Simulation summary

PdZr2H2 (space group No. 139), (100) slab, 4.7 Å film
functional: PET-MAD-S 1.6 (machine-learned potential)
specific surface energy: 1.8 J/m²

Al2O3 (space group No. 60), cadmium-for-aluminum substitution, 1 in 16
functional: rMGGAC
net spin magnetic moment per cell: 1.013 μB
largest atomic spin magnetic moment: 0.202 μB

CdCl2-type CoCl2 (space group No. 166), two-dimensional crystal, 3 layers
functional: rev-vdW-DF2
largest atomic spin magnetic moment: 2.482 μB

SnCdK2S4 (space group No. 82), (100) slab, 14.5 Å film
functional: HSE06
EA: 3.5 eV

InPt2Sr2 (space group No. 15), (100) slab, 5.0 Å film
functional: r²SCAN
average nearest-neighbor distance: 2.778 Å
slab thickness between the outermost nuclei: 3.202 Å
separation of the closest pair of atoms: 2.676 Å

InPt2Np2 (space group No. 127)
functional: r2SCAN-L
DOS near EF (about ±0.2 eV): 1.062 states/eV per atom
spin polarization P close to the Fermi level: 43.12 %
largest atomic spin magnetic moment: 3.525 μB

AlN (space group No. 216), tellurium-for-aluminum substitution, 1 in 27
functional: r²SCAN
remark: doubtful: the moment doesn't fit the electron count, so bands are partly filled on this k-mesh
net spin magnetic moment per cell: 0.556 μB
largest atomic spin magnetic moment: 0.063 μB

Sc3Ru3ZnGa8 (space group Pm-3m), far pair
functional: r²SCAN
d_min(Zn–Zn): 6.213 Å

NiMoNb4 (space group No. 123)
functional: PET-OMat-S (machine-learned potential)
average volume per atom: 17 Å^3/atom

Al2BiTiO6 (space group No. 146), ruthenium-for-titanium substitution, 1 in 4
functional: r²SCAN
cell parameter a: 5.186 Å
c: 13.36 Å
mean dopant–neighbour distance over the 6 closest atoms: 2.159 Å
change in average atomic volume: 0.420 %

ZnCdTaN3 (space group C2/m)
functional: PBEsol
maximum phonon frequency at Γ (simulation cell): 673.9 1/cm

ZnMnLa2N (space group No. 123), neutral zinc antisite on the lanthanum site, 30-atom cell, from the pure elements
functional: SOGGA11
remark: doubtful: it includes the strain energy of another functional's geometry
defect formation enthalpy ΔHf: 2.3 eV

GaCuBe2S4 (space group No. 121)
functional: PBEsol
C33: 140.3 GPa
C44: 65.54 GPa
Poisson's ratio νH in the Hill approximation: 0.274
polycrystalline longitudinal sound velocity: 6.639 km s⁻¹
aggregate shear-wave velocity VS: 3.703 km s⁻¹
Debye temperature from elastic constants: 485.6 K

W2NCl8 (space group No. 2), bromine-for-chlorine substitution (site 4 of 4), 1 in 24
functional: PET-MAD-S 1.6 (machine-learned potential)
remark: doubtful: it includes the strain energy of another functional's geometry
substitution energy: 0.4 eV

Ir2Zr2La (space group No. 139), neutral lanthanum antisite on the zirconium site, 25-atom cell
functional: vdW-DF-C09
DOS near EF (about ±0.4 eV): 0.767 states/eV per atom

Sn5PbTe6 (space group No. 12), (010) slab, 13.4 Å film
functional: SCAN
remark: doubtful: it includes the strain energy of another functional's geometry
specific surface energy: 0.3 J/m²

Y4CTe2 (space group No. 12), (001) slab, 14.6 Å film
functional: vdW-DF-cx
DOS near EF (about ±0.2 eV): 0.653 states/eV per atom

ordered PbS0.5Te0.5 (space group No. 160), (11-20) slab, 6.4 Å film
functional: r²SCAN
calculated direct band gap: 1.479 eV

TaSr2RbO5 (space group No. 71), (010) slab, 6.2 Å film
functional: r2SCAN+D3(BJ)-ATM
ionization potential (IP): 4.9 eV

BiSc5Te4 (space group No. 71), (010) slab, 8.8 Å film
functional: PBEsol
E_vac − EF: 3.4 eV

Sc8As3Se4 (space group C2/m), Sn substituting for As (site 2 of 2), 1 in 6
functional: PBEsol
DOS near EF (about ±0.4 eV): 0.464 states/eV per atom

ordered Zr0.8Ti0.2C (space group No. 139), (110) slab, 9.2 Å film
functional: r2SCAN+SOC
DOS near EF (about ±0.2 eV): 0.133 states/eV per atom

Cu3RhMg4 (space group No. 123), neutral interstitial hydrogen, 32-atom cell
functional: PBEsol
DOS near EF (about ±0.4 eV): 0.377 states/eV per atom

In2Ga4TeS3Se2 (space group Cm)
functional: PET-OMat-S+D3(BJ) (machine-learned potential)
formation enthalpy: -0.5 eV per atom

NbS2F2 (space group No. 2), neutral missing niobium atom, 30-atom cell, from the pure elements
functional: r2SCAN+D3(BJ)
defect formation enthalpy ΔHf: 6.0 eV

Cu3Au-type Cu3Pd, ruthenium-for-palladium substitution, 1 in 8
functional: optPBE-vdW
DOS near EF (about ±0.4 eV): 0.517 states/eV per atom

TiZnNa2SSe3 (space group No. 8)
functional: HSE06
average volume per atom: 24 Å^3/atom

WHfSi2C4 (space group No. 156), nitrogen-for-carbon substitution (next to 4 Si), 1 in 16
functional: r²SCAN
cell parameter a: 3.185 Å
c: 11.08 Å
mean dopant–neighbour distance over the 4 closest atoms: 1.958 Å
change in average atomic volume: -0.864 %

Cr2YO6 (space group No. 162)
functional: HSE06
magnetization M: 0.3 μB per atom

Sn2Zn3O7 (space group No. 36), neutral missing tin atom, 48-atom cell
functional: r2SCAN+D3(BJ)-ATM
net spin magnetic moment per cell: 4 μB
largest atomic spin magnetic moment: 0.692 μB

BiSeBr (space group No. 156), two-dimensional crystal, 4 layers
functional: HSE06+D3
CBM effective mass: 0.26 mₑ

Ga3Al3N5Sb (space group P3m1)
functional: LDA
DOS near EF (about ±0.4 eV): 0.100 states/eV per atom